DFT results

r2SCAN gives a (10-10) slab of hexagonal Pd2Bi (space group P-62m, hexagonal) (6.7 Å thick film) a surface formation energy of 0.89 J/m².

r2SCAN gives tetragonal TaNb3Cr8 (space group P-4m2, tetragonal) a formation energy per atom of 0.13 eV/atom.

LDA predicts that a C-on-N substitution in orthorhombic Zr4BN2 (space group Cmcm, orthorhombic) (site fraction 1/12) has a mean density of states in a window of roughly ±0.4 eV centred on EF of 0.464 states/eV per atom.

HSE06 predicts that rhombohedral Ta2WB6 (space group R-3m, rhombohedral) has a mean density of states in a window of roughly ±0.4 eV centred on EF of 0.285 states/eV per atom.

LDA predicts that monoclinic Cu6Zn5Ge (space group P2/m, monoclinic) has a mean density of states in a window of roughly ±0.4 eV centred on EF of 0.251 states/eV per atom.

PBEsol gives a neutral As-on-S antisite in La8AsTe4S3 (space group R-3m) (32-atom cell, from the pure elements) an energy of formation of 1.20 eV.

r2SCAN gives a (11-20) slab of rhombohedral RbWCl6 (space group R-3m, rhombohedral) (14.2 Å thick film) a work function Φ of 5.28 eV.

HSEsol predicts that the (110) surface of PbSbO2I (space group P21/m) (11.0 Å film) has a VBM depth below vacuum of 6.47 eV.

PBEsol predicts that a Cu-on-Hg substitution in orthorhombic CdHg2S3 (space group Cmc21, orthorhombic) (site fraction 1/12) (remark: doubtful) has a total spin moment per cell of 0.244 μB and a largest local spin magnetic moment μ_spin of 0.071 μB.

PBEsol gives Li2Hf3ZrN6 (space group Cm) (remark: doubtful: it relaxed to a cell whose proportions differ from the given one's by over 8%) a formation energy per atom of -1.66 eV/atom.

HSE06 gives a Bi-on-Al substitution in tetragonal Pt3Al (space group I4/mcm, tetragonal) (site fraction 1/8) a mean density of states in a window of roughly ±0.4 eV centred on EF of 0.403 states/eV per atom.

HSE06 gives a neutral In-on-Cu antisite in YCuIn5 (space group P4/mmm) (28-atom cell, from the pure elements) (remark: doubtful: it includes the strain energy of another functional's geometry) an energy of formation of 1.19 eV.

r2SCAN predicts that a (11-20) slab of rhombohedral MgCdSTe (space group R3m, rhombohedral) (6.5 Å thick film) has a surface formation energy of 0.37 J/m².

MS1 predicts that a (010) slab of orthorhombic Ag2TeS2Se (space group Cmc21, orthorhombic) (12.6 Å thick film) has a calculated bandgap energy of 1.55 eV.

LDA predicts that a Pd-on-Si substitution in ThSi2-type YSi2 (space group I41/amd, tetragonal) (site fraction 1/20) has a mean density of states in a window of roughly ±0.4 eV centred on EF of 0.422 states/eV per atom.

PBEsol predicts that a (0001) slab of hexagonal Cu2Sn3 (space group P63/mmc, hexagonal) (18.8 Å thick film) has a surface formation energy of 0.71 J/m².

PBEsol+U predicts that orthorhombic NaLiCuAs (space group Ama2, orthorhombic) has a hole eff. mass (directional harmonic avg.) of 0.449 mₑ.

vdW-DF2 predicts that a (10-10) slab of hexagonal ZrNiGa (space group P-62m, hexagonal) (5.9 Å thick film) (remark: doubtful: it includes the strain energy of another functional's geometry) has a surface formation energy of 1.64 J/m².

r²SCAN+D3(BJ) predicts that a neutral C monovacancy in rhombohedral V2CS (space group R-3m, rhombohedral) (28 atoms per supercell, pure elements as reference) has an energy of formation of 2.22 eV.

r²SCANh predicts that a Cs-on-Ba substitution in cubic Ba3GeO5 (space group P-43m, cubic) (site fraction 1/12) has a calculated width of the largest electronic gap close to EF of 2.608 eV, a calculated electronic gap between occupied and empty levels of 0.882 eV, a total spin moment per cell of 1 μB and a largest local spin magnetic moment μ_spin of 0.489 μB.

HSE06 predicts that a (100) slab of tetragonal Mg2HgZnS4 (space group I-42m, tetragonal) (8.5 Å thick film) has a VBM depth below vacuum of 6.39 eV.

r2SCAN gives ScTiP (space group P4/nmm) a volume per atom of 16.6 A^3/atom.

PBEsol predicts that Cd substituting for Ta in θ-TaN (space group P-6m2) (1 in 18) has a substitution energy E_sub of 5.37 eV.

r²SCAN+D4+SOC predicts that tetragonal MgIn2Bi (space group P4/mmm, tetragonal) (remark: doubtful) has a mean density of states in a window of roughly ±0.4 eV centred on EF of 0.416 states/eV per atom.